Simulation summary

low quartz (silicon dioxide), C–P complex (C_Si–P_Si), charge +1, C1 symmetry, local vibrational mode: the 3rd highest of 4, mainly a stretch of O-P by PBEsol at r2SCAN's lattice (remark: its lab check passed, but had no case like this) → harmonic frequency 1271 cm^-1
hydroxylated m-HfO₂(-111) (2.3 terminal OH and 2.3 μ-OH per nm²), band of the bend of CH bonded to two C (mixed with the bend of NH bonded to C and Hf; C-C stretch of CH bonded to two C; the 3rd highest in wavenumber of 9 such; one mode per cell) at the reacting site after the step OH* + aniline → NHPh* + H2O, lateral cell size 1.3 nm² by DFT-PBEsol (remark: such values missed their lab check in r2SCAN+rVV10; the product may have lower forms) → harmonic vibrational frequency 1290 cm^-1